DFT results

sapphire (aluminum(III) oxide), Cu interstitial, charge +2, spin 1/2, about Ci symmetry, nucleus: Al with 6 O at 1.82 to 2.07 Å, 3.7 Å from the atom with the most spin, mean of 4 alike
functional: PBEsol on HSE06 geometries
remark: the isotropic part lacks core polarization
²⁷Al isotropic hyperfine coupling constant: 2.90 MHz
axial part b of the aluminum-27 hyperfine interaction (A∥ = A_iso + 2b): 0.85 MHz

wurtzite aluminium nitride (space group P6_3mc, no. 186), C substituting for N neighboring an Al vacancy, charge -1, spin 1/2, about Cs symmetry, nucleus: Al with 4 N at 1.80 to 1.91 Å, 3.79 Å from the atom with the most spin, mean of 2 alike
functional: r²SCAN on HSE06 geometries
remark: this charge is never the stable one; the isotropic part lacks core polarization
²⁷Al isotropic hyperfine coupling constant: -3.57 MHz
axial part b of the aluminum-27 hyperfine interaction (A∥ = A_iso + 2b): 0.28 MHz